Simulation summary

As7 In8 Sb1 [I-42m, #121] by DFT-HSE06 => calculated widest gap near the Fermi level 0.299 eV, calculated gap between filled and empty levels 0.299 eV